At the transition-state theory on HSE06-D3(BJ)//r2SCAN+rVV10 level, H2 adsorbed on O-MoH(C5H5)2*-modified a-HfO2 (6.7 OH per square nanometre), the chemisorbed product of O-H* + MoCp2H2 → O-MoH(C5H5)2* + H2 (1.19 nm² cell, gas at 10 Pa) (remark: not checked against measurements; one patch of a glass that a learned potential made; the reference surface relaxed to a lower form) shows a log10 θ_mol,eq (fractional, non-reactive) at 250 °C of -7.6. According to transition-state theory on rev-vdW-DF2//r2SCAN+rVV10, GaCl3 adsorbed on a full inhibitor layer of (dimethylamino)trimethylsilane (bound by SiMe3(NMe2) + H* → SiC3H9* + C2H7N; 2.8 per nm²) on OH-terminated amorphous SiO2 (4.1 OH nm⁻²) (1.45 nm² cell, gas at 10 Pa) (remark: not checked against measurements; one patch of a glass that a learned potential made; the slab has a lower form; with estimated vibrations) has a log10 θ_mol,eq (fractional, non-reactive) at 250 °C of -8.5.